Simulation summary

## Ca2HgZnS4 (I-42m, #121)
r2SCAN+rVV10 with independent particles and HSE06's gap results
spread of the absorption onset energy E_onset between polarisations: 0.01 eV
IPA optical dielectric constant: 4.90
theoretical maximum solar cell efficiency for a film 500 nm thick: 7.8 %
α(589 nm): 0.00 per μm

## Cu2BeGeSe4 (I-42m, #121)
r2SCAN with independent particles and HSE06's gap results
spread of the absorption onset energy E_onset between polarisations: 0.30 eV
IPA optical dielectric constant: 9.14

## LiInTe2 (I-42d)
r2SCAN with independent particles and HSE06's gap results
spread of the absorption onset energy E_onset between polarisations: 0.05 eV
IPA optical dielectric constant: 6.64
theoretical maximum solar cell efficiency for a film 500 nm thick: 11.8 %
α(589 nm): 0.00 per μm

## MgP2 (Pna21), gap: HSE06, wavelength: 589, thickness: 500
r2SCAN with independent particles and HSE06's gap results
spread of the absorption onset energy E_onset between polarisations: 0.14 eV
α(589 nm): 0.00 per μm
theoretical maximum solar cell efficiency for a film 500 nm thick: 13.3 %
IPA optical dielectric constant: 6.80

## CsAs2Te4 (P1, #1)
r2SCAN+rVV10 with independent particles and HSE06's gap results
spread of the absorption onset energy E_onset between polarisations: 0.08 eV
IPA optical dielectric constant: 10.89
theoretical maximum solar cell efficiency for a film 500 nm thick: 23.1 %
α(589 nm): 29.37 per μm

## CuMnVO4 (Cmcm, #63)
r2SCAN+U with independent particles and r2SCAN+U's gap results
spread of the absorption onset energy E_onset between polarisations: 0.11 eV
IPA optical dielectric constant: 6.16
α(589 nm): 11.68 per μm

## Sr3Si2As4 (C2/c, #15), gap: HSE06, wavelength: 589, thickness: 500
r2SCAN with independent particles and HSE06's gap results
spread of the absorption onset energy E_onset between polarisations: 0.13 eV
α(589 nm): 5.84 per μm
theoretical maximum solar cell efficiency for a film 500 nm thick: 19.0 %
IPA optical dielectric constant: 8.46

## CdBe4Te5 (I-4, #82), gap: HSE06, wavelength: 589, thickness: 500
r2SCAN with independent particles and HSE06's gap results
spread of the absorption onset energy E_onset between polarisations: 0.03 eV
α(589 nm): 0.00 per μm
theoretical maximum solar cell efficiency for a film 500 nm thick: 1.3 %
IPA optical dielectric constant: 7.04
Abbe number: 13.0

## ThTi2O6 (C2/c), gap: HSE06, wavelength: 589, thickness: 500
r2SCAN with independent particles and HSE06's gap results
spread of the absorption onset energy E_onset between polarisations: 0.04 eV
α(589 nm): 0.00 per μm
theoretical maximum solar cell efficiency for a film 500 nm thick: 0.0 %
IPA optical dielectric constant: 4.76
Abbe number: 28.8

## NaZn(OH)3 (P42bc, #106), gap: HSE06, wavelength: 589, thickness: 500
r2SCAN+rVV10 with independent particles and HSE06's gap results
spread of the absorption onset energy E_onset between polarisations: 0.07 eV
α(589 nm): 0.00 per μm
theoretical maximum solar cell efficiency for a film 500 nm thick: 0.0 %
IPA optical dielectric constant: 2.50
Abbe number: 52.9

## Cs2SnP2 (Ibam, #72), gap: HSE06, wavelength: 589, thickness: 500
r2SCAN with independent particles and HSE06's gap results
spread of the absorption onset energy E_onset between polarisations: 0.07 eV
α(589 nm): 0.00 per μm
theoretical maximum solar cell efficiency for a film 500 nm thick: 10.0 %
IPA optical dielectric constant: 5.75

## Sc2Ti2O7 (C2/m, #12), gap: HSE06, wavelength: 589, thickness: 500
r2SCAN with independent particles and HSE06's gap results
spread of the absorption onset energy E_onset between polarisations: 0.01 eV
α(589 nm): 0.00 per μm
theoretical maximum solar cell efficiency for a film 500 nm thick: 0.0 %
IPA optical dielectric constant: 3.95
Abbe number: 31.8